DFT results

Q: What does DD-PBE0 on HSE06 geometries give for B on Si's site next to N on O's site in alpha-quartz SiO2 (P3221) (charge 0, spin 1, about C1 symmetry, nucleus: O with 1 B at 1.42 Å and 1 Si at 1.60 Å, 2.43 Å from the atom with the most spin) (remark: the ground state is unsure; HSE06, which gave the structure, may spread the hole too far)?
A: The ¹⁷O hyperfine coupling (A<sub>xx</sub> + A<sub>yy</sub> + A<sub>zz</sub>)/3 is -5.15 MHz, the ¹⁷O axial hyperfine parameter b with A∥ = a + 2b is -2.23 MHz, the quadrupolar coupling constant χ of oxygen-17 is -6.32 MHz and the N↑ − N↓ in the atom's Voronoi cell is 0.023 electrons.

Q: What does HSE06 give for W in an interstitial position (W<sub>i</sub>) in monoclinic HfO<sub>2</sub> (charge +3, spin 1/2, about C1 symmetry, nucleus: O with 1 W at 2.08 Å and 3 Hf at 2.10 to 2.29 Å, 2.08 Å from the atom with the most spin)?
A: The ¹⁷O hyperfine coupling (A<sub>xx</sub> + A<sub>yy</sub> + A<sub>zz</sub>)/3 is -3.59 MHz, the ¹⁷O axial hyperfine parameter b with A∥ = a + 2b is -4.64 MHz, the quadrupolar coupling constant χ of oxygen-17 is -3.39 MHz, the η is 0.40, the N↑ − N↓ in the atom's Voronoi cell is 0.032 electrons and the PAW-sphere p spin population of the atom is 0.012 electrons.